Simulation summary

* CuBe in Pm-3m, shear plane (112), shear direction [-1-11], remaining stresses zero: r2SCAN meta-GGA (remark: the structure may change to another form before the highest stress) bond length d of the most stretched Cu–Cu pair at a shear strain of 31.5% 3.232 angstrom, bond length d of the most stretched Cu–Cu pair at a shear strain of 35% 3.284 angstrom
* Mn_Cu substitutional defect at the Σ5(210)[001] STGB in fcc Cu, 30-site bicrystal (narrowest width 3.6 Å, GBs 12 Å apart) with one Mn per 0.14 nm² of GB, stretched normal to the GB plane at 0 K with the lateral cell vectors frozen, strain defined with respect to the clean GB cell's length: r2SCAN meta-GGA most-stretched Cu–Cu bond length at 0% strain 2.33 angstrom, distance from the center of the largest void to the nearest nucleus at 0% strain 2.0 angstrom